DFT results

Q: What does HISS give for interstitial H near the Ge(001)/GeO2 interface (host a-GeO2, depth from interface 1: 2.4 Å, bonded neighbors: 1 O at q = +1, 1 O at q = -1) (remark: one site in one model; the H stays a proton, with its electrons on the stack's own atoms; the same calculation in HSE06 missed its lab check)?
A: The Fermi energy relative to the Ge VBM at which charge states 0 and -1 are equally stable is 0.26 eV.

Q: What does HSE06 give for a Ge dangling bond (backed by three Ge) near the interface of Al2O3 on Ge(001) (0.5 Å into the Ge from interface 2, the lower (001) face of Ge against Al2O3) (remark: one site in one model; this method failed its lab check on Si and SiC)?
A: The Fermi energy relative to the Ge VBM at which charge states 0 and -1 are equally stable is 0.07 eV.

Q: What does HSE06 give for a Ge dangling bond (backed by two Ge and one O) near the interface of HfO2 on Ge(001) (0.3 Å into the Ge from interface 2, the lower (001) face of Ge against HfO2) (remark: one site in one model; this method failed its lab check on Si and SiC)?
A: The Fermi energy relative to the Ge VBM at which charge states 0 and -1 are equally stable is 0.03 eV, the E_CBM(Ge) − ε(0/-1) is 0.64 eV, the ε(0/-1) − E_VBM, a-HfO2 is 1.82 eV and the thermodynamic transition level (0/-1), energy below the conduction band minimum of amorphous HfO2 is 3.73 eV.

Task: estimate the r2SCAN result for a Ge dangling bond (backed by two Ge and one O) with P in place of the Ge near the interface of SiO2 on Ge(001) (0.6 Å into the Ge from interface 1) (remark: one site in one model; one charge is only metastable; the same calculation in HSE06 missed its lab check).
Answer: Fermi energy relative to the Ge VBM at which charge states +2 and 0 are equally stable -1.22 eV

Task: estimate the r2SCAN result for interstitial H near the interface of pseudomorphic Ge on Si(001) (2.7 Å into the Si from interface 1, bonded to 1 Ge + 1 Si at charge +1, bonded to 1 Si at charge -1) (remark: one site in one model; one charge is only metastable; the same calculation in HSE06 missed its lab check).
Answer: Fermi energy relative to the Ge VBM at which charge states 0 and -1 are equally stable -0.60 eV